Calculated properties

When SrMnWO₆ (#149) is calculated with SCAN+rVV10, the V/N is 13.2 Å³/atom.